Computed values

Q: What does RPBE on r2SCAN geometries give for one impact of a neutral 25 eV Ar atom on Si(100)-(2×1), with one Cl on each dimer atom (incident along the normal, aimed at a point 0.1 Å from the highest Si atom, on a line that passes 0.75 Å from Cl 1.9 Å above the top and 0.10 Å from Si at the top, slab at 0 K) (remark: not checked against measurements; a longer run might end differently; one trajectory, not a mean; too near zero to tell its sign)?
A: The E(relaxed slab) + E(departed species at rest) − E(initial slab) − E(free projectile) is 0.11 eV.